When PbCo(SeO4)2 (C2/m) is calculated with HSE, the sizes of the largest moments within atomic spheres (Co) is 2.62 μB.
When VInCdF$_6$ (No. 5) is calculated with HSE, the sizes of the largest moments within atomic spheres (V) is 1.55 μB.
We ran HSE on YbAgK$_2$Cl$_6$ (No. 166) and found that its sizes of the largest moments within atomic spheres (Yb) is 0.98 μB.
We ran HSE on CrMn$_2$Li$_5$O$_8$ (No. 12) and found that its sizes of the largest moments within atomic spheres (Mn) is 2.62 μB and its sizes of the largest moments within atomic spheres (Cr) is 2.40 μB.
We ran HSE on IrTi$_2$Ba$_4$O$_{10}$ (No. 64) and found that its sizes of the largest moments within atomic spheres (Ir) is 0.48 μB and its sizes of the largest moments within atomic spheres (O) is 0.11 μB.
When Yb$_4$O$_4$Se$_3$ (No. 12) is calculated with HSE, the sizes of the largest moments within atomic spheres (Yb) is 0.98 μB.
We ran HSE on Cd$_2$AgTeO$_6$ (No. 1) and found that its sizes of the largest moments within atomic spheres (Ag) is 0.50 μB and its sizes of the largest moments within atomic spheres (O) is 0.13 μB.
We ran HSE on Mo2O3 (R-3c) and found that its sizes of the largest moments within atomic spheres (Mo) is 1.60 μB.
When Co$_2$Ba$_2$ClF$_7$ (No. 11) is calculated with HSE, the sizes of the largest moments within atomic spheres (Co) is 2.62 μB.
When TiFeF$_6$ (No. 2) is calculated with HSE, the sizes of the largest moments within atomic spheres (Fe) is 3.48 μB.
We ran HSE on Hf$_2$NiLaN$_4$ (No. 63) and found that its sizes of the largest moments within atomic spheres (Ni) is 0.90 μB.
When Cu$_2$Er$_2$O$_5$ (No. 33) is calculated with HSE (remark: 4f moments left out), the sizes of the largest moments within atomic spheres (Cu) is 0.71 μB and the sizes of the largest moments within atomic spheres (O) is 0.14 μB.
When Bi3MnO6 (Cmc21) is calculated with HSE, the sizes of the largest moments within atomic spheres (Mn) is 3.26 μB.
We ran HSE on K4NaF6 (R-3c) and found that its sizes of the largest moments within atomic spheres (F) is 0.17 μB.
When AuPdRb$_2$O$_4$ (No. 38) is calculated with HSE, the sizes of the largest moments within atomic spheres (Pd) is 0.40 μB and the sizes of the largest moments within atomic spheres (O) is 0.25 μB.
We ran HSE on TaNiBiO$_6$ (No. 102) and found that its sizes of the largest moments within atomic spheres (Ni) is 1.73 μB.